Computed values

formula & case & functional & remark & result \\
\hline
dissociation of adsorbed CH3OH into adsorbed CH2OH and H on Rh(111) with 1.9 preadsorbed Cp ligands per nm² & cell cross-section 1.57 nm^2 & harmonic transition-state theory on rev-vdW-DF2 & this method missed its lab check on clean surfaces' barriers & log10 k_fwd (s⁻¹) at 200 °C 6.3; log10 k_fwd (s⁻¹) at 300 °C 7.3; log10 k_fwd (s⁻¹) at 400 °C 8.0; 300 °C reverse rate constant per site at unit coverages, log10(k/s⁻¹) 7.2 \\
N_O defect near the interface between amorphous Al2O3 and the amorphous InGaZn4O7 beneath it & layer: amorphous Al2O3, distance from interface 1: 0.3 Å, bonded atoms: 1 Al + 1 Ga + 2 Zn & TASK & one site in one model; includes a wider rearrangement of the stack; not converged with the cell's size; the same calculation in HSE06 missed its lab check & disproportionation energy U_eff for 2 D^q → D^(q+1) + D^(q−1), q = +3 -0.41 eV; disproportionation energy U_eff for 2 D^q → D^(q+1) + D^(q−1), q = +2 0.41 eV; disproportionation energy U_eff for 2 D^q → D^(q+1) + D^(q−1), q = +1 -0.05 eV; disproportionation energy U_eff for 2 D^q → D^(q+1) + D^(q−1), q = 0 0.16 eV \\
clean (111) surface of iridium & P atom (bonded to 3 Cl, and to Ir of the surface) of intact adsorbed PCl3, surface concentration Γ = 0.98 nm⁻² & r2SCAN+rVV10 & at best metastable, as a reacted form is lower & phosphorus–chlorine bond length 2.04 angstrom; length of the P-Ir bond to the substrate 2.16 angstrom; height above the topmost non-hydrogen atom of the adsorbate-free surface 2.3 angstrom \\
amorphous In-Ga-Zn oxide (In:Ga:Zn = 1:4:1) & O atom (bonded to 1 In and 2 Ga; 3.85 Å from the defect) at an O vacancy (charge +2; the missing O was bonded to 2 Ga and 1 Zn; nearest metals Ga at 2.3 Å, Zn at 2.4 Å, Ga at 2.6 Å, Ga at 3.5 Å and Ga at 3.6 Å) & DFT (r2SCAN) & such values missed their lab check; a learned potential made the glass & nuclear quadrupole coupling constant C_Q of ¹⁷O 6.08 MHz; ηQ 0.06 \\
adsorbate-free rutile-type TiO2(110) & ordered monolayer of the thiol C6H6S (R-SH → RS* + H*, R = phenyl, H* on a surface anion) & BEEF-vdW on rev-vdW-DF2 geometries & not checked against measurements; sensitive to the slab's thickness; a small difference, which magnifies errors; at one density or more, not every molecule is bonded to the surface; at one density or more, protons moved, so the layer isn't quite the equation's product & reaction energy ΔEr per molecule inserted into the monolayer (from 3.49 to 5.23 molecules/nm², negative if downhill) -0.6 eV \\
amorphous SrTiO3 & reaction Ti-O + H2 → Ti-H + H-O of one molecule with one Ti-O bond, at one 1.99 Å bond picked as typical, with the attacked Ti bonded to 5 O, and the leaving O to 2 Ti and 2 Sr at angles of 86°, 97° and 101° to the bond & r2SCAN+rVV10 & a learned potential made the glass; other bonds change too; reducing the cations instead may be far more favourable & ΔZPE of reaction (vs. free molecule + bare glass) 0.22 eV \\
(0001)-oriented beta-Si3N4 with surface concentrations of 6.0 NH2/nm2 and 6.0 NH/nm2 & reaction N-SiH(NMe2)2* + N → N-SiH(NMe2)(NMeCH2)* + NH (hydrogen abstraction by a radical; following N-H* + SiH(NMe2)3 → N-SiH(NMe2)2* + HNMe2; the grafted Si is bonded to one NH of the surface), slab area 1.50 nm² per cell & rev-vdW-DF2//r2SCAN+rVV10 & not checked against measurements; no other adsorption site was searched & adsorption energy prior to reaction (negative values indicate binding) -0.26 eV \\
gaseous Ho2C30H54O12 in the saturated vapor over solid Ho(O2CtBu)3 & chain structure, space group P63/m, an ordered model of a disordered crystal & r2SCAN-D4//rev-vdW-DF2 & the same calculation in rev-vdW-DF2 missed its lab check on differences between like compounds; melting and decomposition are ignored; this method overstates metal-organics' vapor pressures, on average over tenfold; the volume may be wrong, to judge by measurements; a very soft mode may overstate the entropy and pressure & gas-phase mole fraction at the 1 Torr saturation temperature 0.16 \\